Simulation summary

When NbCaO2N (space group No. 24) is calculated with r2SCAN+rVV10, the magnetic moment is 0.0 μB/atom.

We ran r²SCAN on LaGdMoO6 (space group C222) and found that its magnetic moment is 0.0 μB/atom.